Simulation summary

Compound & Symmetry & Theory & Electron effective mass in the ab plane [mₑ] & Electron mass parallel to the c-axis [mₑ] \\
\hline
Li$_{2}$TlAsS$_{4}$ & I$\bar{4}$2m, no. 121 & r2SCAN meta-GGA & 1.0 & 1.1 \\